Computed values

hydroxylated β-Ga2O3(010) surface with 5.8 terminal and 5.8 bridging OH groups per nm², surface Ga atom (bonded to 3 O, and to N of the adsorbate; 1.6 Å below the adsorbate-free surface's top heavy atom) beside the adsorbed product of the step OH* + N2H4 → NHNH2* + H2O, surface concentration Γ = 0.73 nm⁻² / HSE06 ΔSCF on r2SCAN+rVV10 geometries (remark: its lab check passed, but had no case like this; the product may have lower forms) / core-level Ga 2p3/2 binding-energy shift (relative to the substrate's own line): -0.16 eV
clean (10-10)-oriented GaN surface, surface Ga atom (bonded to 3 N, and to C of the adsorbate; 0.1 Å above the adsorbate-free surface's top heavy atom) beside intact adsorbed AlEt3, surface concentration Γ = 1.01 nm⁻² / r2SCAN ΔSCF on r2SCAN+rVV10 geometries (remark: its lab check passed, but had no case like this; at best metastable, as a reacted form is lower) / core-level Ga 2p3/2 binding-energy shift (relative to the substrate's own line): 0.16 eV / initial-state part of the Ga 2p3/2 shift (relative to the substrate's own line): 0.10 eV / final-state (screening) part of the Ga 2p3/2 shift (relative to the substrate's own line): 0.06 eV